Crystal & Symmetry & Case & Method & Remark & Result \\
\hline
bare (0001) face of ruthenium & - & reaction [C6H17NSi2]H* + Hf(NMe2)4 → [C6H17NSi2]Hf(NMe2)3* + HNMe2 (Hf(NMe2)4 = tetrakis(dimethylamido)hafnium) at a full inhibitor layer of hexamethyldisilazane (bound by SiMe3(NHSiMe3) → Si2C6H18N* + ½ H2; 1.9 per nm²), 1.57 nm² cell, gas at 10 Pa & transition-state theory on r2SCAN+rVV10 & not checked against measurements; other bonds change too; with estimated vibrations & log10(k_des/s⁻¹) of the gaseous product at 250 °C 9.5; log10 of the reactive sticking coefficient at 250 °C -6.3 \\
amorphous In-Ga oxide (In:Ga = 3:1) & - & O atom (bonded to 3 In and 1 Ga; 2.71 Å from the defect) at interstitial H (charge +1; as a hydroxyl; nearest metals In at 2.5 Å, In at 2.7 Å, In at 2.7 Å, Ga at 2.8 Å and Ga at 2.9 Å) & r²SCAN & such values missed their lab check; a learned potential made the glass; includes a lasting rearrangement of the glass & ¹⁷O quadrupole coupling C_Q (eQV_zz/h) -2.45 MHz; EFG asymmetry parameter η 0.80 \\
Cu2O(100) with 5.6×10¹⁴ cm⁻² bridging OH (copper native oxide model) & - & reaction HfI4 → HfI3* + I* (with one of the surface's OH pulled off it and onto the Hf in the product's settled form), 1.43 nm² cell, gas at 10 Pa & transition-state theory on optB88-vdW//r2SCAN+rVV10 & r2SCAN+rVV10 missed its lab check on sticking probabilities; a lower path may exist; the saddle covers only part of the step & log10 of the rate constant of the reverse reaction in s⁻¹ at 250 °C 0.4; log10 of the reactive sticking coefficient at 250 °C 0.0 \\
surface reaction CpH(ads) → Cp(ads) + H(ads) on IrAl(110) with Al/Ir termination & - & - & RPBE//rev-vdW-DF2 & - & forward activation barrier from the adsorbed reactant 1.12 eV; transition-state energy relative to the gas-phase reactant 0.29 eV \\
gas-phase dissociative ionization e⁻ + AuMe(PF3) → AuMe⁺ + PF3 + 2 e⁻ & - & - & B2GP-PLYP-D3(BJ)//ωB97X-D3(BJ) & not checked against measurements & thermochemical threshold at 0 K 10.97 eV \\
low-cristobalite SiO2(101) (single-silanol coverage: 4.9 nm⁻²) & - & band of the antisymmetric C-H stretch of CH3 bonded to O (2 modes per cell) at the reacting site after the step O-H* + Hf(MeCp)2Me(OMe) → O-Hf(MeCp)2(OMe)* + CH4, 1.6 nm² cell & rev-vdW-DF2 & such values missed their lab check in r2SCAN+rVV10; the product may have lower forms & ω_harm (intensity-weighted mean) 2972 1/cm \\
hydrogen interstitial defect in a-Ga-Zn-O, Ga/Zn = 5/1 & - & 174-atom sample no. 7 & DD-PBE0 + transition-state theory with r2SCAN prefactors & a learned potential made the glass; the activation energy is too high, to judge by measurements & log10 of the defect diffusivity in cm²/s, charge +1, 100 °C -17.3; log10 of the defect diffusivity in cm²/s, charge +1, 200 °C -13.9; log10 of the defect diffusivity in cm²/s, charge +1, 300 °C -11.8; log10 of the defect diffusivity in cm²/s, charge +1, 400 °C -10.3 \\
the gas-phase dissociative electron attachment e⁻ + YFCl2 → YFCl⁻ + Cl & - & - & r2SCAN-D4//ωB97X-D3(BJ) & not checked against measurements & thermochemical threshold at 0 K 4.20 eV \\
gas-phase dissociative ionization e⁻ + ReO2(NMe2) → ReO(NMe2) + O⁺ + 2 e⁻ & - & - & PBE0-D3(BJ)//ωB97X-D3(BJ) & not checked against measurements & thermochemical threshold at 0 K 20.97 eV \\
gas-phase dissociative ionization e⁻ + Ni(OH)(Me-amd) → Ni(Me-amd)⁺ + OH + 2 e⁻ & - & Me-amd: N,N'-dimethylacetamidinato & PBE0-D3(BJ)//ωB97X-D3(BJ) & not checked against measurements & thermochemical threshold at 0 K 10.11 eV \\
the reaction Al(C2H5)3I* + ScI2* → Al(C2H5)2I* + Sc(C2H5)I2* on Al/Sc-terminated Al3Sc(111) & - & - & rev-vdW-DF2 & this method missed its lab check; the saddle is only one stage's, and another may be higher; DFT didn't follow the whole path & activation barrier from reactants adsorbed at infinite separation 0.40 eV \\
baddeleyite-type hafnium oxide & - & Ru-for-Hf substitution, charge -1, spin 1/2, about C1 symmetry, nucleus: O with 3 Hf at 2.13 to 2.23 Å and 1 Ru at 2.23 Å, 2.23 Å from the atom with the most spin & PBEsol on HSE06 geometries & - & isotropic hyperfine parameter a for ¹⁷O -7.31 MHz; axial component of the ¹⁷O hyperfine tensor, (A∥ − A_iso)/2 -2.37 MHz; CQ(¹⁷O) -2.13 MHz; site spin magnetisation (Voronoi-cell integration) 0.015 electrons \\
reaction SiN(C(CH3)(NCH3))(CH3)* → Me-amd* + Si* on Ru/Si-terminated CsCl-type RuSi(110) & - & Me-amd: N,N'-dimethylacetamidinate & r2SCAN+rVV10//rev-vdW-DF2 & the same calculation in rev-vdW-DF2 missed its lab check; the barrier may be far too high, as the path may not begin at the reactant's lowest pose & forward activation barrier from the adsorbed reactant 0.46 eV \\
silicon carbide & F-43m, #216 & tellurium on a silicon site at a coherent twin boundary (CTB) on (111), a rotation twin, charge 0 & r²SCAN & not checked against measurements; the reference site may not be converged; the charge may not stay on the guest; a lower structure may be missing & E_seg at the site nearest the fault plane, negative for binding 0.308 eV; segregation energy at the lowest-energy site near the fault (negative = bound) 0.168 eV; change in fault energy per 1% of sites, estimated for a dilute random solid solution 20.4 mJ/m² \\
threefold-coordinated Si atom (O_3≡Si•) near the interface of SiO2 on Si(001) (model 2) & - & 2.6 Å into the amorphous SiO2 from interface 1, total charge 0, reaction: among the atoms of Si• + HCl, a step that breaks H-Cl and Si-H and forms Si-H and Si-Cl & LC-ωPBE & one path at one site in one model; a more direct path may be much lower; the dangling bond's spin starts on another atom; not checked against measurements & ΔETS vs. DB⁰ + HCl(g) 0.85 eV \\
amorphous In-Ga-Zn oxide (In:Ga:Zn = 3:1:1) & - & In atom (bonded to 6 O; 3.16 Å from the defect) at an O vacancy holding one H (charge +1; as H on metal; the missing O was bonded to 2 In and 1 Ga; nearest metals Ga at 1.6 Å, In at 2.2 Å, In at 2.6 Å, In at 3.2 Å and In at 3.6 Å) & r²SCAN & such values missed their lab check, which had only other elements; a learned potential made the glass & ¹¹⁵In nuclear quadrupole coupling constant (C_Q) 152 MHz; EFG asymmetry parameter η 0.25 \\